Relaxed structures from a DFT study of these cases:
- Ti on Ga's site with added H near the interface of amorphous Al2O3 on β-Ga2O3(-201)
- Ti on Ga's site near the interface of amorphous Al2O3 on β-Ga2O3(-201)

They can include metastable forms and reference structures, such as a clean host or a free molecule. Learned potentials proposed many of the starting structures, and made any amorphous part.

A periodic cell (Al48Ga59HO162Ti, charge +1, net moment 1 μB), relaxed in HSE06:
271
Lattice="10.5862 0 0 0.3246 10.5813 0 0 0 25.3893" pbc="T T T"
Al 0.481 9.928 0.018
Ga 5.991 8.686 0.116
Ga 3.688 6.66 0.213
Ga 7.84 0.149 0.419
Ga 9.886 2.247 0.352
Ga 1.697 4.233 0.438
O 3.383 4.858 0.801
O 5.463 6.944 0.758
O 7.623 9.079 1.02
O 0.996 2.664 1.065
O 0.419 5.52 1.054
O 8.417 6.14 1.143
O 4.778 9.959 1.095
O 9.605 0.465 1.162
O 3.893 1.911 1.235
O 6.211 4.022 1.159
O 6.665 1.441 1.254
O 2.624 7.695 1.277
O 10.502 8.492 1.298
O 1.858 10.426 1.306
O 8.81 3.383 1.391
Ga 6.455 5.887 2.008
Ga 4.345 3.766 2.074
Ga 2.084 1.602 2.225
Ga 1.05 7.191 2.235
Ga 8.702 8.024 2.174
Ga 3.225 9.279 2.153
Ga 5.073 0.797 2.416
Ga 7.274 2.902 2.478
Ga 9.381 4.95 2.457
Ga 10.852 10.11 2.616
O 2.761 3.22 3.14
O 4.936 5.318 3.107
O 7.122 7.364 3.13
O 9.9 6.717 3.249
O 3.32 0.387 3.291
O 5.51 2.525 3.328
O 7.673 4.64 3.347
O 2.078 6.034 3.42
O 4.295 8.188 3.408
O 1.491 8.834 3.399
O 9.263 9.454 3.435
O 0.627 1.081 3.468
O 10.523 3.929 3.549
O 6.463 10.255 3.5
O 8.331 1.767 3.591
Ga 3.786 6.5 3.946
Ga 5.994 8.536 4
Ga 7.8 0.102 4.144
Ga 10.013 2.268 4.138
Ga 1.657 4.362 4.054
Ga 3.198 0.514 5.149
Ga 9.761 6.877 5.12
Ga 5.384 2.641 5.187
Ga 7.567 4.763 5.196
Ga 1.384 8.95 5.238
O 4.898 0.954 5.706
O 7.078 3.08 5.741
O 9.269 5.203 5.714
O 0.853 7.277 5.732
O 3.068 9.428 5.743
O 4.233 3.83 5.94
O 1.498 4.481 5.921
O 6.418 5.95 5.945
O 3.671 6.6 5.856
O 8.616 8.046 5.946
O 5.868 8.701 5.886
O 7.691 0.252 5.986
O 2.069 1.705 5.964
O 9.877 2.385 5.987
O 10.801 10.156 5.987
Ga 4.855 5.376 6.927
Ga 1.9 6.229 6.944
Ga 7.055 7.484 6.943
Ga 4.1 8.346 6.929
Ga 0.504 1.134 6.973
Ga 8.107 2.023 7.002
Ga 2.682 3.247 6.958
Ga 10.29 4.14 6.974
Ga 9.231 9.585 6.973
Ga 6.256 10.477 6.961
O 2.523 7.78 7.949
O 9.313 0.776 7.998
O 6.543 1.443 7.99
O 0.915 2.901 7.986
O 8.728 3.572 7.998
O 3.104 5.018 7.971
O 0.344 5.66 7.988
O 5.276 7.12 7.963
O 7.454 9.227 7.983
O 4.712 9.89 7.965
O 1.54 0.07 8.216
O 3.721 2.19 8.204
O 5.884 4.322 8.216
O 8.079 6.422 8.212
O 10.26 8.523 8.22
Ga 3.24 0.505 8.748
Ga 1.371 8.968 8.742
Ga 5.403 2.641 8.774
Ga 7.574 4.757 8.786
Ga 9.773 6.844 8.777
Ga 9.19 0.901 9.849
Ga 0.783 3.031 9.841
Ga 2.973 5.123 9.831
Ga 5.179 7.242 9.821
Ga 7.34 9.355 9.841
O 0.295 1.351 10.408
O 2.482 3.449 10.399
O 4.646 5.594 10.443
O 6.861 7.678 10.419
O 9.026 9.804 10.414
O 3.119 0.631 10.615
O 8.032 2.095 10.631
O 5.291 2.762 10.644
O 10.203 4.209 10.637
O 9.657 6.979 10.65
O 4.05 8.434 10.632
O 1.244 9.092 10.613
O 6.194 10.562 10.623
O 7.464 4.881 10.659
O 1.804 6.269 10.661
Ga 1.347 0.285 11.621
Ga 6.479 1.52 11.64
Ga 3.525 2.391 11.642
Ga 8.65 3.636 11.645
Ga 4.647 9.989 11.624
Ga 5.694 4.514 11.676
Ga 0.233 5.734 11.672
Ga 7.887 6.62 11.691
Ti 2.441 7.86 11.672
Ga 10.056 8.728 11.65
O 1.974 1.809 12.635
O 4.123 3.943 12.648
O 10.702 10.268 12.626
O 4.727 1.173 12.716
O 6.914 3.294 12.727
O 6.316 6.052 12.688
O 8.508 8.168 12.666
O 2.904 9.665 12.686
O 7.512 0.448 12.849
O 9.688 2.569 12.839
O 9.098 5.402 12.769
O 0.611 7.499 12.792
O 1.277 4.674 12.87
O 5.668 8.914 12.859
O 3.444 6.844 13.083
Ga 9.214 0.885 13.351
Ga 0.796 2.991 13.374
Ga 7.355 9.357 13.408
Ga 2.959 5.087 13.454
Ga 5.198 7.258 13.463
Al 2.792 9.784 14.442
Al 4.654 1.227 14.516
Al 6.858 3.383 14.519
Al 9.104 5.484 14.585
Al 0.45 7.638 14.58
H 2.771 7.461 14.745
O 6.279 1.767 14.999
O 2.17 8.17 15.046
O 4.432 10.172 14.976
O 8.512 3.875 15.08
O 10.731 5.985 15.139
O 1.267 0.211 15.173
O 9.076 0.972 15.189
O 0.71 2.892 15.202
O 5.627 4.53 15.2
O 2.844 5.078 15.273
O 7.968 6.671 15.296
O 5.297 7.382 15.325
O 7.253 9.485 15.258
O 3.497 2.325 15.351
O 9.973 8.76 15.434
Al 6.393 6.063 15.909
Al 1.828 1.709 15.998
Al 7.299 0.682 16.11
Al 4.032 3.908 16.116
Al 9.627 2.732 16.191
Al 5.539 9.073 16.193
Al 10.483 10.361 16.214
Al 8.39 8.308 16.392
Al 1.34 5.197 16.478
O 5.641 0.149 17.055
O 0.086 1.409 17.12
O 7.962 2.248 17.057
O 10.487 4.183 17.182
O 8.716 10.206 17.234
O 6.727 8.098 17.341
O 3.954 9.091 17.327
O 6.846 5.235 17.389
O 1.415 6.846 17.399
O 2.67 4.267 17.458
O 1.046 9.535 17.495
O 2.592 1.089 17.552
Al 2.366 8.355 17.65
O 5.07 3.477 17.667
O 9.188 7.151 17.668
Al 4.098 0.209 17.919
Al 6.943 3.368 18.07
Al 1.053 0.524 18.311
Al 8.112 5.9 18.357
Al 10.678 7.333 18.629
Al 3.83 4.133 18.746
Al 7.819 0.546 18.815
Al 10.19 4.085 18.907
O 8.435 4.233 18.944
Al 6.678 8.285 19.116
O 6.634 1.903 19.171
O 2.352 8.063 19.484
O 10.656 5.737 19.554
O 4.375 0.467 19.669
O 4.224 5.576 19.676
O 7.491 6.798 19.729
O 5.015 8.36 19.748
O 7.608 9.63 19.701
O 0.469 2.874 19.845
O 9.186 0.684 19.869
O 10.378 8.555 19.88
O 1.196 0.202 19.964
O 3.494 2.957 20.013
Al 3.732 7.197 20.151
Al 5.232 2.072 20.293
Al 1.942 3.071 20.82
Al 1.274 9.141 20.83
Al 4.449 9.736 20.801
Al 10.539 1.283 20.922
Al 9.093 9.607 20.865
O 5.833 3.712 20.978
Al 0.328 5.814 21.304
Al 5.061 5.285 21.367
Al 8.004 6.488 21.403
O 1.671 4.662 21.658
O 9.252 5.228 21.833
O 4.126 6.859 21.824
O 2.942 9.421 21.753
O 0.974 7.327 21.931
O 8.692 8.023 21.898
O 10.619 10.221 21.895
O 5.426 1.468 21.979
O 1.567 1.834 21.957
O 6.432 6.238 22.089
O 5.559 9.331 22.099
O 9.499 2.2 22.234
O 8.171 10.532 22.316
Al 6.189 0.069 22.76
Al 5.624 3.123 22.777
O 4.3 4.394 22.765
Al 5.517 7.654 22.838
Al 8.901 3.725 22.911
Al 9.276 0.643 23.227
Al 2.66 4.755 23.165
O 7.206 3.693 23.497
Al 3.136 9.416 23.553
Al 1.749 1.721 23.683
Al 1.018 7.38 23.683
Al 8.659 8.299 23.652
O 6.954 7.976 23.976
O 3.075 0.538 24.091
O 2.063 3.411 24.142
O 2.22 6.145 24.181
O 9.907 7.04 24.192
O 4.296 8.169 24.184
O 1.551 8.955 24.235
O 0.251 1.02 24.348
O 5.292 2.41 24.413
O 9.766 4.156 24.401
O 9.443 9.721 24.391
O 6.223 10.498 24.508
O 8.278 1.661 24.669
Al 4.508 0.967 25.151
Al 6.838 2.876 25.16
Al 9.615 5.673 25.278

A periodic cell (Al48Ga59HO162Ti, charge +1, net moment 1 μB), relaxed in HSE06:
271
Lattice="10.5862 0 0 0.3246 10.5813 0 0 0 25.3893" pbc="T T T"
Al 0.455 9.943 0.021
Ga 5.963 8.688 0.114
Ga 3.666 6.664 0.21
Ga 9.866 2.262 0.345
Ga 7.825 0.148 0.418
Ga 1.675 4.244 0.43
O 3.36 4.863 0.821
O 5.435 6.949 0.778
O 7.593 9.085 1.036
O 0.974 2.68 1.08
O 0.385 5.523 1.072
O 4.756 9.955 1.107
O 9.585 0.473 1.175
O 3.874 1.913 1.238
O 6.195 4.016 1.162
O 8.379 6.137 1.168
O 6.642 1.432 1.268
O 2.606 7.691 1.294
O 10.475 8.498 1.317
O 1.838 10.432 1.317
O 8.807 3.384 1.422
Ga 6.44 5.891 2.009
Ga 4.327 3.765 2.074
Ga 2.064 1.607 2.22
Ga 1.025 7.192 2.236
Ga 8.677 8.032 2.183
Ga 3.205 9.282 2.151
Ga 5.061 0.794 2.406
Ga 7.256 2.899 2.474
Ga 9.366 4.95 2.471
Ga 10.83 10.114 2.619
O 4.923 5.316 3.115
O 2.75 3.216 3.156
O 7.102 7.369 3.152
O 3.306 0.393 3.294
O 5.494 2.52 3.34
O 9.879 6.72 3.264
O 7.655 4.636 3.36
O 2.055 6.041 3.435
O 4.27 8.199 3.43
O 1.471 8.838 3.405
O 0.613 1.081 3.482
O 9.244 9.457 3.454
O 6.435 10.265 3.528
O 8.305 1.773 3.613
O 10.505 3.939 3.576
Ga 3.77 6.502 3.935
Ga 5.972 8.543 4.007
Ga 9.994 2.27 4.132
Ga 1.645 4.363 4.053
Ga 7.779 0.106 4.154
Ga 3.18 0.524 5.139
Ga 9.748 6.881 5.128
Ga 5.374 2.628 5.192
Ga 7.557 4.756 5.199
Ga 1.365 8.96 5.233
O 9.252 5.213 5.736
O 4.869 0.952 5.753
O 7.058 3.081 5.768
O 0.836 7.291 5.753
O 3.044 9.446 5.757
O 4.228 3.834 5.939
O 1.492 4.496 5.926
O 6.413 5.952 5.946
O 3.664 6.611 5.861
O 5.84 8.71 5.912
O 7.667 0.251 6.003
O 2.061 1.717 5.969
O 9.863 2.391 5.988
O 8.6 8.051 5.959
O 10.784 10.16 5.996
Ga 2.67 3.267 6.947
Ga 4.855 5.369 6.915
Ga 7.054 7.478 6.944
Ga 4.084 8.339 6.898
Ga 0.484 1.15 6.958
Ga 8.092 2.018 7.009
Ga 10.284 4.146 6.976
Ga 1.891 6.24 6.952
Ga 9.212 9.594 6.976
Ga 6.231 10.471 6.995
O 9.298 0.777 8.002
O 6.526 1.438 8.014
O 0.914 2.915 7.986
O 8.732 3.56 8.008
O 3.108 5.039 7.974
O 0.339 5.668 7.998
O 5.285 7.109 7.958
O 2.521 7.801 7.963
O 7.424 9.228 8.007
O 4.653 9.867 8.042
O 1.513 0.097 8.209
O 3.723 2.232 8.203
O 5.89 4.336 8.234
O 8.071 6.419 8.233
O 10.234 8.527 8.225
Ga 3.197 0.579 8.73
Ga 1.339 8.991 8.717
Ga 5.408 2.656 8.797
Ga 7.593 4.741 8.804
Ga 9.768 6.844 8.797
H 4.024 8.923 9.618
Ga 0.785 3.044 9.841
Ga 2.974 5.129 9.831
Ga 5.34 7.088 9.795
Ga 9.202 0.908 9.854
Ga 7.351 9.369 9.869
O 0.312 1.358 10.395
O 2.494 3.451 10.389
O 6.919 7.671 10.441
O 9.046 9.808 10.416
O 4.658 5.561 10.463
O 4.141 8.444 10.457
O 3.14 0.614 10.609
O 8.05 2.107 10.634
O 10.208 4.22 10.632
O 1.302 9.107 10.593
O 5.302 2.761 10.666
O 7.475 4.882 10.676
O 1.803 6.273 10.652
O 9.687 6.99 10.669
O 6.203 10.57 10.653
Ga 1.364 0.301 11.612
Ga 6.516 1.536 11.657
Ga 3.535 2.432 11.661
Ga 8.675 3.639 11.667
Ga 5.718 4.506 11.733
Ga 0.249 5.726 11.683
Ga 7.921 6.614 11.74
Ti 2.404 7.846 11.698
Ga 10.064 8.734 11.672
Ga 4.683 10.095 11.743
O 1.993 1.819 12.617
O 10.728 10.277 12.606
O 4.743 1.192 12.74
O 6.944 3.289 12.748
O 4.136 3.954 12.669
O 6.335 6.061 12.697
O 8.527 8.176 12.675
O 2.946 9.652 12.66
O 7.539 0.439 12.843
O 9.729 2.562 12.832
O 9.13 5.405 12.779
O 0.666 7.525 12.799
O 5.691 8.886 12.816
O 1.313 4.671 12.858
O 3.512 6.824 12.927
Ga 9.24 0.886 13.362
Ga 0.828 2.996 13.403
Ga 7.37 9.353 13.433
Ga 2.978 5.131 13.476
Ga 5.199 7.254 13.501
Al 2.806 9.753 14.441
Al 4.68 1.222 14.559
Al 6.904 3.384 14.558
Al 9.153 5.497 14.612
Al 0.558 7.651 14.624
O 4.468 10.155 14.93
O 6.311 1.764 15.003
O 1.308 0.263 15.134
O 8.564 3.877 15.072
O 0.201 5.978 15.117
O 2.17 8.251 15.146
O 9.096 0.976 15.19
O 0.748 2.918 15.224
O 5.683 4.538 15.218
O 2.896 5.058 15.275
O 8.023 6.679 15.317
O 5.351 7.373 15.328
O 7.266 9.493 15.263
O 3.534 2.32 15.373
O 9.987 8.765 15.411
Al 6.454 6.074 15.945
Al 1.857 1.718 16.023
Al 7.316 0.685 16.129
Al 4.073 3.906 16.125
Al 9.654 2.742 16.223
Al 5.574 9.061 16.182
Al 10.499 10.363 16.191
Al 8.465 8.301 16.449
Al 1.373 5.167 16.463
Al 2.342 8.327 16.965
O 5.639 0.138 17.053
O 0.117 1.382 17.123
O 7.978 2.274 17.052
O 10.497 4.178 17.189
O 3.954 9.057 17.249
O 8.721 10.213 17.245
O 1.504 6.801 17.337
O 6.755 8.083 17.346
O 2.669 4.195 17.438
O 6.946 5.25 17.406
O 1.047 9.477 17.446
O 2.608 1.037 17.55
O 5.103 3.529 17.676
O 9.314 7.194 17.712
Al 4.095 0.143 17.923
Al 6.985 3.405 18.096
Al 1.081 0.438 18.295
Al 8.222 5.942 18.379
Al 3.821 4.122 18.742
Al 0.335 7.417 18.703
Al 7.789 0.528 18.84
Al 10.224 4.101 18.922
O 8.474 4.25 18.982
Al 6.627 8.263 19.125
O 6.628 1.911 19.163
O 10.7 5.744 19.559
O 2.103 7.904 19.62
O 4.37 0.442 19.667
O 4.173 5.567 19.674
O 7.482 6.8 19.729
O 4.92 8.342 19.711
O 7.546 9.624 19.713
O 9.139 0.681 19.902
O 0.464 2.867 19.858
O 10.305 8.584 19.924
O 1.162 0.172 19.96
O 3.484 2.936 20.003
Al 3.606 7.179 20.126
Al 5.217 2.065 20.282
Al 1.935 3.063 20.823
Al 1.23 9.104 20.848
Al 4.411 9.712 20.797
Al 10.523 1.271 20.912
Al 9.061 9.598 20.875
O 5.805 3.717 20.972
Al 5.026 5.298 21.348
Al 0.319 5.814 21.31
Al 7.984 6.49 21.405
O 1.659 4.654 21.669
O 9.236 5.231 21.842
O 4.089 6.863 21.807
O 2.911 9.421 21.764
O 8.647 8.025 21.924
O 10.597 10.235 21.925
O 5.405 1.472 21.975
O 1.561 1.822 21.958
O 0.902 7.314 22.002
O 6.404 6.239 22.081
O 5.535 9.319 22.088
O 9.487 2.205 22.246
O 8.141 10.531 22.333
Al 6.156 0.065 22.752
Al 5.601 3.132 22.762
O 4.282 4.405 22.767
Al 5.479 7.645 22.826
Al 8.882 3.73 22.906
Al 9.257 0.642 23.217
Al 2.641 4.758 23.167
O 7.184 3.695 23.494
Al 3.098 9.408 23.554
Al 1.726 1.719 23.679
Al 0.97 7.37 23.732
Al 8.62 8.302 23.668
O 6.912 7.972 23.988
O 3.043 0.53 24.102
O 2.046 3.409 24.148
O 2.185 6.13 24.216
O 9.856 7.046 24.242
O 4.26 8.158 24.189
O 1.521 8.949 24.265
O 0.228 1.028 24.363
O 5.262 2.416 24.408
O 9.734 4.148 24.42
O 9.408 9.729 24.409
O 6.184 10.498 24.506
O 8.25 1.673 24.686
Al 4.479 0.973 25.14
Al 6.809 2.876 25.144
Al 9.571 5.665 25.297

A periodic cell (Al48Ga59HO162Ti), relaxed in HSE06:
271
Lattice="10.5862 0 0 0.3246 10.5813 0 0 0 25.3893" pbc="T T T"
Al 0.459 9.926 0.035
Ga 5.965 8.678 0.118
Ga 3.668 6.652 0.218
Ga 7.833 0.136 0.422
Ga 9.874 2.239 0.353
Ga 1.68 4.228 0.444
O 3.369 4.847 0.81
O 5.442 6.935 0.765
O 7.604 9.068 1.023
O 0.983 2.658 1.075
O 0.39 5.505 1.065
O 4.76 9.947 1.1
O 9.591 0.457 1.179
O 3.884 1.903 1.232
O 6.204 4.005 1.153
O 8.383 6.119 1.155
O 6.652 1.425 1.253
O 2.604 7.687 1.285
O 10.484 8.486 1.316
O 1.842 10.419 1.321
O 8.806 3.372 1.399
Ga 6.451 5.877 2
Ga 4.338 3.751 2.07
Ga 2.071 1.594 2.229
Ga 8.686 8.02 2.183
Ga 3.21 9.27 2.162
Ga 1.034 7.187 2.252
Ga 5.067 0.785 2.408
Ga 7.269 2.887 2.473
Ga 9.372 4.935 2.465
Ga 10.841 10.1 2.637
O 2.754 3.207 3.14
O 4.935 5.302 3.095
O 7.111 7.355 3.132
O 9.88 6.704 3.249
O 3.316 0.387 3.288
O 5.509 2.508 3.325
O 7.669 4.618 3.353
O 2.072 6.015 3.405
O 4.29 8.175 3.394
O 1.48 8.823 3.415
O 9.249 9.444 3.45
O 0.619 1.073 3.483
O 6.456 10.249 3.497
O 8.324 1.753 3.596
O 10.512 3.914 3.554
Ga 3.783 6.484 3.925
Ga 5.984 8.53 3.998
Ga 1.648 4.348 4.051
Ga 7.787 0.095 4.159
Ga 10.002 2.257 4.153
Ga 3.202 0.518 5.145
Ga 9.744 6.863 5.122
Ga 5.402 2.614 5.184
Ga 7.578 4.734 5.202
Ga 1.398 8.924 5.267
O 4.903 0.936 5.716
O 7.092 3.052 5.748
O 9.273 5.187 5.728
O 0.844 7.241 5.697
O 3.093 9.425 5.705
O 3.679 6.582 5.826
O 4.247 3.805 5.907
O 1.48 4.464 5.908
O 6.431 5.927 5.924
O 5.873 8.705 5.874
O 7.692 0.241 6
O 2.072 1.698 5.972
O 9.875 2.372 6.001
O 8.611 8.033 5.958
O 10.813 10.134 6.016
Ga 4.863 5.354 6.896
Ga 1.905 6.202 6.913
Ga 4.117 8.334 6.897
Ga 0.507 1.132 6.987
Ga 8.107 2.015 7.031
Ga 2.696 3.238 6.958
Ga 10.295 4.132 6.995
Ga 7.053 7.463 6.952
Ga 9.224 9.574 6.988
Ga 6.255 10.465 6.983
O 2.444 7.853 7.781
O 3.107 4.94 7.895
O 5.335 7.115 7.903
O 9.316 0.766 8.012
O 6.539 1.436 8.009
O 0.919 2.896 7.995
O 8.726 3.569 8.017
O 0.368 5.656 8.011
O 7.452 9.218 7.994
O 4.707 9.862 7.985
O 1.542 0.08 8.236
O 3.729 2.17 8.221
O 5.89 4.311 8.224
O 8.093 6.408 8.232
O 10.243 8.515 8.24
Ga 1.356 8.977 8.726
Ga 3.248 0.491 8.769
Ga 5.402 2.638 8.808
Ga 7.571 4.754 8.824
Ga 9.783 6.83 8.799
H 3.476 6.779 9.265
Ga 3.111 5.242 9.797
Ga 5.059 7.121 9.8
Ga 9.21 0.883 9.866
Ga 0.847 3.063 9.853
Ga 7.314 9.296 9.857
O 0.32 1.372 10.399
O 2.534 3.559 10.398
O 6.763 7.634 10.42
O 9.012 9.783 10.41
O 3.119 0.609 10.639
O 4.81 5.436 10.573
O 1.277 9.061 10.615
O 6.186 10.519 10.646
O 8.054 2.076 10.656
O 5.302 2.697 10.681
O 10.251 4.217 10.665
O 7.537 4.873 10.701
O 9.688 6.981 10.677
O 1.839 6.34 10.839
O 3.988 8.402 10.803
Ga 1.348 0.305 11.63
Ga 6.493 1.481 11.639
Ga 3.538 2.438 11.648
Ga 8.689 3.622 11.649
Ga 0.21 5.73 11.745
Ga 7.854 6.616 11.7
Ti 2.463 7.841 11.69
Ga 10.051 8.734 11.67
Ga 4.652 10.021 11.705
Ga 5.742 4.475 11.833
O 1.981 1.839 12.612
O 8.492 8.169 12.645
O 10.68 10.306 12.584
O 4.716 1.145 12.739
O 2.823 9.626 12.722
O 6.95 3.274 12.773
O 4.139 3.902 12.757
O 9.135 5.43 12.801
O 6.363 6.046 12.797
O 0.687 7.601 12.841
O 7.512 0.435 12.865
O 9.711 2.577 12.861
O 1.294 4.683 12.906
O 5.668 8.905 12.891
O 3.466 6.831 13.009
Ga 9.209 0.899 13.367
Ga 0.818 2.997 13.414
Ga 7.361 9.343 13.444
Ga 2.973 5.107 13.499
Ga 5.188 7.255 13.511
Al 4.656 1.211 14.542
Al 2.775 9.744 14.487
Al 6.896 3.37 14.576
Al 9.141 5.505 14.62
Al 0.556 7.66 14.652
O 6.286 1.753 15.019
O 4.434 10.157 14.972
O 8.551 3.885 15.094
O 0.189 5.988 15.143
O 1.274 0.26 15.167
O 9.078 0.98 15.202
O 0.734 2.913 15.239
O 5.672 4.519 15.244
O 2.159 8.247 15.206
O 2.884 5.047 15.304
O 8.016 6.681 15.348
O 7.261 9.486 15.283
O 3.517 2.306 15.389
O 5.337 7.365 15.353
O 9.972 8.768 15.431
Al 6.44 6.062 15.945
Al 1.844 1.718 16.038
Al 7.296 0.678 16.139
Al 4.061 3.89 16.136
Al 9.639 2.742 16.229
Al 5.56 9.053 16.196
Al 10.484 10.367 16.204
Al 1.363 5.163 16.476
Al 8.449 8.295 16.455
Al 2.332 8.319 17.013
O 5.634 0.128 17.078
O 0.098 1.384 17.146
O 7.961 2.276 17.059
O 10.486 4.177 17.203
O 3.944 9.05 17.284
O 8.711 10.218 17.261
O 6.924 5.248 17.421
O 1.494 6.789 17.37
O 6.749 8.086 17.366
O 2.652 4.179 17.461
O 1.028 9.471 17.473
O 2.592 1.033 17.567
O 5.091 3.515 17.696
O 9.302 7.192 17.729
Al 4.084 0.141 17.93
Al 6.973 3.403 18.104
Al 1.064 0.435 18.308
Al 8.205 5.941 18.383
Al 0.316 7.41 18.712
Al 7.785 0.524 18.847
Al 3.81 4.115 18.755
Al 10.214 4.1 18.933
O 8.463 4.25 18.992
Al 6.624 8.264 19.137
O 6.626 1.907 19.177
O 10.694 5.74 19.574
O 2.107 7.909 19.628
O 4.363 0.44 19.677
O 4.166 5.561 19.685
O 7.475 6.798 19.741
O 4.92 8.335 19.727
O 7.544 9.622 19.729
O 9.138 0.676 19.909
O 0.456 2.867 19.872
O 10.302 8.579 19.937
O 1.16 0.172 19.973
O 3.478 2.932 20.021
Al 3.605 7.176 20.137
Al 5.212 2.06 20.288
Al 1.929 3.059 20.835
Al 4.409 9.709 20.805
Al 10.52 1.266 20.922
Al 1.23 9.101 20.856
Al 9.059 9.594 20.885
O 5.803 3.713 20.978
Al 0.317 5.809 21.322
Al 5.022 5.292 21.356
Al 7.981 6.484 21.412
O 1.657 4.649 21.68
O 9.232 5.225 21.846
O 4.088 6.856 21.816
O 2.912 9.418 21.773
O 8.647 8.018 21.933
O 10.597 10.229 21.932
O 5.407 1.465 21.978
O 1.559 1.817 21.968
O 0.903 7.309 22.008
O 6.401 6.231 22.089
O 5.538 9.314 22.09
O 9.487 2.196 22.248
O 8.144 10.527 22.336
Al 6.159 0.059 22.755
Al 5.603 3.124 22.768
O 4.283 4.397 22.774
Al 5.479 7.641 22.832
Al 8.884 3.72 22.908
Al 9.258 0.634 23.227
Al 2.643 4.75 23.178
O 7.188 3.683 23.496
Al 3.1 9.403 23.563
Al 1.729 1.711 23.689
Al 0.975 7.363 23.739
Al 8.623 8.289 23.678
O 6.914 7.963 23.988
O 3.048 0.524 24.104
O 2.049 3.4 24.153
O 2.192 6.127 24.215
O 9.862 7.034 24.243
O 4.263 8.155 24.189
O 1.524 8.943 24.267
O 0.233 1.015 24.366
O 5.271 2.403 24.408
O 9.745 4.141 24.408
O 9.415 9.716 24.411
O 6.189 10.488 24.503
O 8.26 1.654 24.679
Al 4.487 0.96 25.145
Al 6.819 2.86 25.15
Al 9.579 5.648 25.294
